Calculated properties

Within r²SCAN, an O vacancy holding two H in amorphous In-Ga-Zn oxide (In:Ga:Zn = 2:3:1) (mean over sites) (remark: a learned potential made the glass; not checked against measurements) is found to have a reaction energy per H for filling the vacancy from H2 gas (negative = favorable), charge state 0 when empty and 0 when filled, Fermi level at the CBM of 0.21 eV and a reaction energy per H for filling the vacancy from H2 gas (negative = favorable), charge state +2 when empty and 0 when filled, Fermi level at the CBM of 0.25 eV.
the gas-phase ion-pair formation e⁻ + PtBr2 → PtBr⁺ + Br⁻ + e⁻ was studied in PBE0-D3(BJ)//ωB97X-D3(BJ) (remark: not checked against measurements), where its Eth (thermochemical, 0 K) equals 9.17 eV.
the K–Hg pair (neutral atoms, isolated) (ΔE = E_pair − ΣE_atom, lowest electronic state identified) was studied in scalar-relativistic ωB97M-V (remark: not checked against measurements), where its interaction potential at an internuclear distance of 1.3 Å equals 52.27 eV, its interaction potential at an internuclear distance of 1.4 Å equals 36.36 eV, its interaction potential at an internuclear distance of 1.5 Å equals 25.64 eV, its interaction potential at an internuclear distance of 1.6 Å equals 18.34 eV, its interaction potential at an internuclear distance of 1.8 Å equals 9.762 eV and its interaction potential at an internuclear distance of 2 Å equals 5.419 eV.
the gas-phase dissociative ionization e⁻ + Nb(OEt)3 → Nb(OEt)2 + OEt⁺ (rearranged) + 2 e⁻ was studied in PBE0-D3(BJ)//ωB97X-D3(BJ) (remark: not checked against measurements), where its Eth (thermochemical, 0 K) equals 10.20 eV.